First-principles data

the reaction TiCl4* → TiCl3* + Cl* on Si/Ti-terminated Ti5Si3(0001) was studied in rev-vdW-DF2 (remark: the program warned about an electronic state; it probably has a faster way to split), where its length of the breaking Ti-Cl bond in the transition state equals 2.54 Å, its abs(ν$_{imag}$) at the TS, rigid slab equals 8 cm^-1, its q$_{ads}$(TS), net Bader charge equals -0.77 e and its zero-point energy correction to the forward activation energy equals -0.02 eV.